Calculated properties

Within LC-ωPBE, a Ga dangling bond (backed by three N) near the interface of SiO2 on the polar faces of Al0.25Ga0.75N (0.6 Å into the Al0.25Ga0.75N from interface 1, the metal face, (0001), of Al0.25Ga0.75N against SiO2, total charge 0, reaction: Ga• + H2O → Ga-OH + H) (remark: one path at one site in one model; the released atom ends up bonded, not free; an end point may not be fully relaxed; may include a change elsewhere in the stack; the end is hardly a minimum; the products have a lower arrangement; not checked against measurements) is found to have a final-state energy, EFS, with the bare neutral dangling bond and H2O in the gas phase as the energy zero of 0.46 eV.
Within HSE, a germanium dangling bond with two Si back-bonds and one Ge back-bond near the SiO2/Si0.5Ge0.5(001) interface, Si0.5Ge0.5 relaxed (0.9 Å into the Si0.5Ge0.5 from interface 1, total charge 0, reaction: Ge• + H2O → Ge-OH + H) (remark: one path at one site in one model; the released atom ends up bonded, not free; the products have a lower arrangement; not checked against measurements) is found to have a final-state energy, EFS, with the bare neutral dangling bond and H2O in the gas phase as the energy zero of 0.66 eV.
Within RPBE, a Ge dangling bond (backed by three Ge) near the interface of GeO2 on Ge(001) (1.5 Å into the Ge from interface 2, total charge 0, reaction: Ge• + H2O → Ge-OH + H) (remark: one path at one site in one model; the released atom ends up bonded, not free; an end point may not be fully relaxed; the path dips below its end; not checked against measurements) is found to have a final-state energy, EFS, with the bare neutral dangling bond and H2O in the gas phase as the energy zero of 1.73 eV.
Within HISS, a Ga dangling bond (backed by two As and one O) near the interface of Al2O3 on Ga-terminated GaAs(001) (0.5 Å into the GaAs from interface 2, the lower cation-terminated (001) face of GaAs against Al2O3, total charge 0, reaction: Ga• + H2O → Ga-OH + H) (remark: one path at one site in one model; the released atom ends up bonded, not free; the products have a lower arrangement; not checked against measurements) is found to have a final-state energy, EFS, with the bare neutral dangling bond and H2O in the gas phase as the energy zero of -0.07 eV.
Within r²SCAN, an As dangling bond (backed by one As, one Ga and one In) near the interface of Al2O3 on As-terminated In0.5Ga0.5As(001) (1.4 Å into the In0.5Ga0.5As from interface 2, the lower As-terminated (001) face of In0.5Ga0.5As against Al2O3, total charge 0, reaction: among the atoms of As• + H2O, a step that breaks O-H and forms As-H) (remark: one path at one site in one model; not checked against measurements) is found to have a final-state energy, EFS, with the bare neutral dangling bond and H2O in the gas phase as the energy zero of -1.06 eV.
an In dangling bond with two P and one O back bonds near the interface between Al2O3 and In-terminated InP(001) (0.4 Å into the InP from interface 2, the lower cation-terminated (001) face of InP against Al2O3, total charge 0, reaction: In• + H2O → In-OH + H) was studied in LC-ωPBE (remark: one path at one site in one model; the released atom ends up bonded, not free; the products have a lower arrangement; not checked against measurements), where its final-state energy, EFS, with the bare neutral dangling bond and H2O in the gas phase as the energy zero equals 0.39 eV.
a Si dangling bond (backed by two N and one O) near the interface of Si4O5N2 on Si(001) (1.9 Å into the amorphous Si4O5N2 from interface 1, total charge 0, reaction: Si• + H2O → Si-OH + H) was studied in r2SCAN+rVV10 (remark: one path at one site in one model; an end point may not be fully relaxed; not checked against measurements), where its final-state energy, EFS, with the bare neutral dangling bond and H2O in the gas phase as the energy zero equals -0.67 eV.
Within HSE, a Si dangling bond backed by two Si and one O near the SiO2/Si0.75Ge0.25(001) interface, with the Si0.75Ge0.25 strained to Si (0.7 Å into the Si0.75Ge0.25 from interface 2, total charge 0, reaction: Si• + H2O → Si-OH + H) (remark: one path at one site in one model; the released atom ends up bonded, not free; an end point may not be fully relaxed; not checked against measurements) is found to have a final-state energy, EFS, with the bare neutral dangling bond and H2O in the gas phase as the energy zero of 0.09 eV.
a C3≡Si• dangling bond near the Al2O3/4H-SiC(0001) interface (0.8 Å into the 4H-SiC from interface 1, the Si face, (0001), of 4H-SiC against Al2O3, total charge 0, reaction: Si• + H2O → Si-OH + H) was studied in LC-ωPBE (remark: one path at one site in one model; an end point may not be fully relaxed; the path dips below its end; not checked against measurements), where its final-state energy, EFS, with the bare neutral dangling bond and H2O in the gas phase as the energy zero equals -0.50 eV.
a Si dangling bond (backed by two O and one Ge) near the interface of SiO2 on Ge(001) (1.1 Å into the amorphous SiO2 from interface 2, total charge 0, reaction: Si• + H2O → Si-OH + H) was studied in r²SCAN (remark: one path at one site in one model; the released atom ends up bonded, not free; not checked against measurements), where its final-state energy, EFS, with the bare neutral dangling bond and H2O in the gas phase as the energy zero equals -0.82 eV.
Within LC-ωPBE, trivalent Si center back-bonded to two Si atoms and one O atom near the interface of Si(001)/SiO2/HfO2 (0.6 Å into the Si from interface 1, the upper (001) face of Si against SiO2, total charge 0, reaction: Si• + H2O → Si-OH + H) (remark: one path at one site in one model; the released atom ends up bonded, not free; an end point may not be fully relaxed; the path dips below its end; not checked against measurements) is found to have a final-state energy, EFS, with the bare neutral dangling bond and H2O in the gas phase as the energy zero of 0.00 eV.
a near-interface Ga dangling bond backed by three N, Si3N4 on the polar faces of Al0.25Ga0.75N (0.6 Å into the Al0.25Ga0.75N from interface 1, the metal face, (0001), of Al0.25Ga0.75N against Si3N4, total charge 0, reaction: Ga• + H2O → Ga-OH + H) was studied in r2SCAN+rVV10 (remark: one path at one site in one model; the bonds that change differ from those named; the products have a lower arrangement; not checked against measurements), where its final-state energy, EFS, with the bare neutral dangling bond and H2O in the gas phase as the energy zero equals -0.49 eV.